Simulation summary

Crystal & Space group & Method & Result \\
\hline
SrZn$_2$N$_2$ & #141 & r2SCAN meta-GGA & volume per atom 16.2 Å³ per atom \\
K$_2$SrTe$_2$ & #164 & r2SCAN+rVV10 & heat of formation -1.46 eV/atom \\
KIF$_2$ & #166 & DFT (PBE) & heat of formation -1.86 eV/atom \\
Cs$_2$C$_7$N$_{10}$ & #1 & r2SCAN+rVV10 & volume per atom 14.6 Å³ per atom \\
AlPNCl$_5$ & #2 & r2SCAN+rVV10 & heat of formation -1.26 eV/atom \\
Li$_3$Fe$_5$S$_8$ & #1 & r2SCAN+rVV10 & calculated minimum direct band gap 0.33 eV \\
K2NiF4-type Rb$_2$MgF$_4$ & #139 & r2SCAN+rVV10 & mass per unit volume 4.06 g/cm3; E$_{hull}$ (compound itself excluded from the hull) -8 meV per atom; crystal binding energy relative to isolated atoms 4.41 eV/atom \\
Tl$_2$SiTe$_3$ & #2 & r2SCAN+rVV10 & mass per unit volume 6.70 g/cm3; crystal binding energy relative to isolated atoms 3.08 eV/atom \\
ScNbBO & Cmcm & DFT (PBE) & volume per atom 11.5 Å³ per atom \\
Mg5Ni2O8 & Immm & r2SCAN meta-GGA & heat of formation -2.36 eV/atom \\
Cu(IO3)2 & P21 & r2SCAN+D4 & volume per atom 14.3 Å³ per atom \\
YAcO2Cl2 & Pmma & r2SCAN meta-GGA & mass per unit volume 5.95 g/cm3; E$_{hull}$ (compound itself excluded from the hull) 30 meV per atom; crystal binding energy relative to isolated atoms 6.09 eV/atom \\
Be$_2$NI & #113 & HSE06 hybrid DFT & calculated minimum direct band gap 2.02 eV \\
UNi$_2$Si$_2$ & #139 & r2SCAN meta-GGA & shear modulus 76 GPa; elastic modulus 194 GPa \\
Hf3NiSi3 & C2/m & r2SCAN meta-GGA & mass per unit volume 10.13 g/cm3; E$_{hull}$ (compound itself excluded from the hull) -5 meV per atom; crystal binding energy relative to isolated atoms 6.28 eV/atom; total DOS at the Fermi energy 0.37 per eV per atom \\
WMoRe2 & P4/mmm & DFT (PBE) & mass per unit volume 17.46 g/cm3; crystal binding energy relative to isolated atoms 7.50 eV/atom; total DOS at the Fermi energy 0.95 per eV per atom \\